Simulation summary

crystal  case  theory  remark  defect binding energy at the domain wall, where positive values favor binding [eV]  magnitude of the defect energy difference between the two domains [eV]
Si_Al + C_N complex at the (101̄0)-plane 180° domain wall in wurtzite AlN  zigzag inversion domain boundary IDB*, charge state 0, defect at fractional coordinates (0.333, 0.667, 0) and (0.333, 0.667, -0.5) of the non-polar parent cell, one defect per 93 Å² of wall  LDA on r2SCAN+rVV10 geometries  not checked against measurements  0.122  0.715